Simulation summary

We ran HSE06 (partly with r2SCAN force constants) + T-matrix on the Mo_In defect in hexagonal InN (charge +3) (remark: not checked against measurements; the defect's scattering is probably a little low; a charged defect's resonance can depend on the cell's size; the change in the bonds probably reaches beyond the atoms calculated; from a small supercell, whose images affect the defect strongly) and found that its lowest resonant phonon-scattering frequency (sharp or broad, from the scattering phase shifts) is 5.6 THz. We ran r2SCAN on Pca21-phase ZrO2 doped with 6.25% La and 6.25% Sc (cation-site basis) and containing 3.12% compensating O vacancies (O-site basis) (stress-free, one quasi-random Zr28La2Sc2O62 cell, uniform polarization reversal with oxygen crossing the cation planes, through Pbcm) (remark: not checked against measurements; a more distorted form of the stress-free polar phase is lower) and found that its switching barrier is 135.2 meV per formula unit, its energy of the reversed state relative to the start, with the dopants left in place is -6.7 meV per formula unit and its spontaneous polarization (half the charge switched along c) is 69.1 μC/cm².